- IrCo4Ni3 [P3m1], (11-20) surface, 3.8 Å film: PBEsol mean density of states in a window of roughly ±0.2 eV centred on EF 1.508 states/eV per atom, degree of spin polarisation around EF -58.19 %, largest on-site spin moment 1.973 μB
- Hf3TiS8 [R-3m], sheet, 3 layers: r²SCAN+D3(BJ) E_vac − E_VBM 6.54 eV
- Rb2LiIrH6 [P-3m1], (11-20) surface, 8.9 Å film: HSE06 E_surf 0.34 J m⁻²
- Ga₃RhSc₄ (110) surface [P4/mmm], 11.6 Å thick film: PBEsol vacuum work function 3.94 eV
- AuCuBa₂As₂ [C2/m]: r2SCAN mean density of states in a window of roughly ±0.4 eV centred on EF 0.127 states/eV per atom, mixing enthalpy with respect to P63/mmc BaCuAs and P63/mmc BaAuAs 2.566 meV per atom
- MgY2F8 [C2/m], (001) surface, 12.9 Å film: HSE06 calculated Eg 8.43 eV
- Y8Ge5Te [I-4]: r²SCAN+rVV10 mean density of states in a window of roughly ±0.4 eV centred on EF 0.657 states/eV per atom
- ZrCd [P4/nmm], (101) surface, 8.7 Å film: HISS (remark: doubtful: it includes the strain energy of another functional's geometry) E_surf 1.48 J m⁻²